## Mo((CH₃)₃CN)2(N(CH₃)₂)2* → Mo((CH₃)₃CN)2(CH₃NCH₂)(N(CH₃)₂)* + H* on Mo(110) at an B precoverage of 24.0 nm⁻², cell cross-section 1.75 nm^2
r2SCAN+rVV10//rev-vdW-DF2 results
remark: the same calculation in rev-vdW-DF2 missed its lab check on clean surfaces' barriers; the search may have missed a lower arrangement of the layer; the clean surface's cell may differ in width
transition-state energy relative to that on the clean surface, both referenced to the gas phase: 1.34 eV

## O₂(ads) → 2 O(ads) on the Ir(111) surface with a preadsorbed hfac coverage of 1.9 nm⁻², 1.61 nm² cell, hfac: hexafluoroacetylacetonate
RPBE//rev-vdW-DF2 results
remark: the clean surface's cell may differ in width
transition-state energy relative to that on the clean surface, both referenced to the gas phase: 0.33 eV

## the reaction Ru(acac)2(CO)2* + H* → Ru(acac)(CO)2* + Hacac* on Ru(10-15) precovered with 8.9 H per nm², 1.69 nm² cell, Hacac: acetylacetone (enol), acac: acetylacetonate
optB88-vdW//rev-vdW-DF2 results
remark: the same calculation in rev-vdW-DF2 missed its lab check on clean surfaces' barriers; the clean surface was searched harder than the layer; DFT didn't follow the whole path; it binds differently on the clean surface; the clean surface's cell may differ in width; the clean surface's value is doubtful
transition-state energy relative to that on the clean surface, both referenced to the gas phase: 1.56 eV

## I loss from adsorbed CH₃CH₂I to give C₂H₅* and I* on Rh(111) after preadsorption of 1.9 C5H5 per nm², cell cross-section 1.57 nm^2
r2SCAN+rVV10//rev-vdW-DF2 results
remark: the same calculation in rev-vdW-DF2 missed its lab check on clean surfaces' barriers; the slab's lower magnetic state isn't used; the clean surface's cell may differ in width
transition-state energy relative to that on the clean surface, both referenced to the gas phase: 0.21 eV